DFT results

We ran binary-encounter-Bethe (BEB) theory on Hartree-Fock orbitals with an ωB97M-V threshold on gaseous WF2 (name: tungsten difluoride) (remark: not checked against measurements; Hartree-Fock's electronic state may differ from DFT's; a ground state's spin is unsure) and found that its total electron ionization cross section at 70 eV is 6.20 Å², its total electron ionization cross section at 100 eV is 6.30 Å², its total electron ionization cross section at 200 eV is 5.43 Å², its total electron ionization cross section at 500 eV is 3.45 Å² and its total electron ionization cross section at 1000 eV is 2.17 Å². When gaseous RuBr3 (name: ruthenium tribromide) is calculated with binary-encounter-Bethe (BEB) theory on Hartree-Fock orbitals with an ωB97M-V threshold (remark: not checked against measurements; Hartree-Fock's electronic state may differ from DFT's), the total electron ionization cross section at 70 eV is 15.9 Å², the total electron ionization cross section at 100 eV is 15.1 Å², the total electron ionization cross section at 200 eV is 11.6 Å², the total electron ionization cross section at 500 eV is 6.69 Å² and the total electron ionization cross section at 1000 eV is 4.02 Å². We ran binary-encounter-Bethe (BEB) theory on Hartree-Fock orbitals with an ωB97M-V threshold on gaseous TaF3(OH) (name: trifluoro(hydroxo)tantalum) (remark: not checked against measurements; Hartree-Fock's electronic state may differ from DFT's) and found that its total electron ionization cross section at 70 eV is 7.55 Å², its total electron ionization cross section at 100 eV is 8.08 Å², its total electron ionization cross section at 200 eV is 7.38 Å², its total electron ionization cross section at 500 eV is 4.85 Å² and its total electron ionization cross section at 1000 eV is 3.09 Å². We ran binary-encounter-Bethe (BEB) theory on Hartree-Fock orbitals with an ωB97M-V threshold on gaseous SOBr (name: bromooxosulfur) (remark: not checked against measurements) and found that its total electron ionization cross section at 70 eV is 7.86 Å², its total electron ionization cross section at 100 eV is 7.65 Å², its total electron ionization cross section at 200 eV is 6.05 Å², its total electron ionization cross section at 500 eV is 3.54 Å² and its total electron ionization cross section at 1000 eV is 2.14 Å².